Computed values

Calculations on PtSeI (P-1) with HSE06 yield a theoretical band gap of 0.2 eV.

Calculations on Li4Si (R-3m, rhombohedral) with PBE yield a theoretical band gap of 0.0 eV.

With r2SCAN, we obtain for ScMg2Si2 (P4/mmm, tetragonal) a theoretical band gap of 0.0 eV.

Calculations on LuAc2WO6 (P21/c) with r²SCAN+U yield a theoretical band gap of 2.8 eV.

In the lab, Li3Sb (Fm-3m) shows a band gap of 1.25 eV (β). With r²SCAN+rVV10, we obtain for Li3Sb (Fm-3m, cubic) a theoretical band gap of 1.1 eV.

With HSE06, we obtain for Cs2Au3TlAs2 (R-3m, rhombohedral) a theoretical band gap of 0.9 eV.

When ZnTe (F-43m) is measured, the band gap is 2.2 eV (sphalerite). Calculations on ZnTe with DD-RSH-CAM with spin-orbit coupling yield a theoretical band gap of 2.5 eV.

With HSEsol, we obtain for RbTaBr6 (F-43m, cubic) a theoretical band gap of 2.8 eV.

With r2SCAN, we obtain for RbBaGdH6 (P-62c) a theoretical band gap of 3.5 eV.

Calculations on CsLuHgTe3 (Cmcm, orthorhombic) with r2SCAN yield a theoretical band gap of 1.3 eV.

Calculations on ZrZn (Pm-3m) with r2SCAN yield a theoretical band gap of 0.0 eV.

Calculations on Cs2OsO4Br2 (R3m, rhombohedral) with HSE06 yield a theoretical band gap of 2.1 eV.

Calculations on Cs2Ag3Se2Cl (R-3m, rhombohedral) with PBE yield a theoretical band gap of 2.2 eV.

Calculations on Ni3Fe3O8 (Imm2) with r2SCAN yield a theoretical band gap of 0.2 eV.

With r2SCAN, we obtain for La10Bi5I2 (Cm) a theoretical band gap of 0.0 eV.

Measurements on Cu3AsSe4 (I-42m) find a band gap of 0.88 eV (298 K). Calculations on Cu3AsSe4 (I-42m) with r2SCAN yield a theoretical band gap of 0.0 eV.